Crystal	Space group	System	Theory	Remark	Result
PbSnSSe	R3m	+2.4% biaxial strain in the (0001) plane, other dimensions held	r2SCAN	doubtful: a control may not isolate what it is meant to, or may not be quite as described	energy relative to the unstrained cell 9.815 meV/atom; mean in-plane stress, positive in tension 2.408 GPa
In3Ga2P2Sb3	R3m	+1% uniaxial strain along [0001]	r2SCAN	-	volume 29 Å³ per atom